Simulation summary

[PBE] Si3As3N (space group P6_3/m), under biaxial strain of -1.5% in the (0001) plane (remark: doubtful: the gap is so narrow that the bands may be crossed or inverted): theoretical VBM–CBM gap = 0.12 eV
[revPBE] GaAl2Sb2As (space group Imm2): theoretical VBM–CBM gap = 0.44 eV
[HSE06@PBE] Ta3NbO10 (space group Pm), ε_biax = -3.6% in the (010) plane, all other strains zero: theoretical VBM–CBM gap = 3.97 eV
[PBEsol+D3(BJ)] In2SeS (space group P-3m1), +1% biaxial strain in the (0001) plane, other dimensions held: theoretical VBM–CBM gap = 0.43 eV
[r2SCAN+rVV10] Li2PdO2 (space group Immm): theoretical VBM–CBM gap = 1.58 eV
[RPBE] WMo2 (space group Fmmm), under biaxial strain of +0.75% in the (001) plane: theoretical VBM–CBM gap = 0.00 eV
[HSE06] Sr2ZrTiO6 (space group P4/mmm): theoretical VBM–CBM gap = 3.24 eV
[PBE] CoCrS2Br2, two-dimensional crystal, isotropic in-plane strain of -0.5%: theoretical VBM–CBM gap = 0.00 eV
[PBE+D3] Mg2SnSiN4 (space group I-4), under biaxial strain of +2% in the (001) plane: theoretical VBM–CBM gap = 2.20 eV
[SCAN] Nb3NiSe6 (space group P6_322) (remark: not the ground state): theoretical VBM–CBM gap = 0.00 eV
[r2SCAN+rVV10] CuSe (space group P4/nmm), +1.6% uniaxial strain along [110], other dimensions held: theoretical VBM–CBM gap = 0.00 eV
[RPBE] β-Ge3N4 (space group P6_3/m), under biaxial strain of -0.5% in the (0001) plane: theoretical VBM–CBM gap = 2.32 eV